non-crystalline SiO2 carrying 4.1 OH per nm² of surface, B atom (bonded to 3 O of the surface) of the adsorbed product of the step O-H* + (O)2BCl* → (O)3B* + HCl (earlier: BCl3 binds at O-H and loses Cl as HCl, then the grafted group loses Cl as HCl to another O-H), areal coverage of 0.69 per square nanometer by r²SCAN+rVV10 (remark: one small patch, and a learned potential made the glass; the surface is metastable, as it has a lower form; the product may have lower forms) => shortest bond length B-O (to the surface) 1.35 Å, longest bond length B-O (to the surface) 1.41 Å, height above the adsorbate-free surface's top heavy atom -0.6 Å